Calculated properties

According to a learned potential, Reuss's bound at 300 K, on a structure that the potential relaxed and DFT didn't, IrRhAs [F4̄3m] has a Reuss-averaged bulk modulus B_R at 300 K (ML potential) of 231.7 GPa. At the r²SCAN level, Ag₃Na₂CsP₂ [R3̄m] shows a cell volume per atom of 25 Å³ per atom. According to PBEsol, quasi-harmonic to first order, TaZr₂CN₂ [R3m] has a direction-averaged linear CTE at 300 K from PBEsol of 5.4 ×10⁻⁶ K⁻¹, an average α_L (PBEsol, 300–1000 K) of 6.5 ×10⁻⁶ K⁻¹ and a GGA-PBEsol mean Grüneisen coefficient at 300 K of 1.62. At the r²SCAN level, LiBF₄ [Cmcm] shows an E_f of -3.2 eV per atom. Experiment gives LiBF4 (P3121) a formation enthalpy of -1838.4 kJ/mol (298 K). At the PBEsol+Gutzwiller level, Rh₂SrSb₂ [I4/mmm] shows a mass enhancement in the Gutzwiller approximation of 1.04, a T-linear electronic heat capacity coefficient per formula unit within the Gutzwiller approximation (GA) of 9.1 mJ/(mol K²) and an RMS local magnetic moment along one axis on the most magnetic site (Gutzwiller approximation) of 1.04 μ_B. According to r²SCAN, SnCaLi₂S₄ [I4̄2m] has a cell volume per atom of 22 Å³ per atom. At the r2SCAN+rVV10 level, HfCs₂S₃ [Cmcm] shows an ε_s of 9. At the HSE level, chalcopyrite In₀.₅Ga₀.₅P shows a calculated smallest direct gap of 2.04 eV. In the lab, In0.5Ga0.5P (alloy, F-43m) shows a band gap of 1.9 eV (298 K, direct, random alloy (disordered Ga/In)).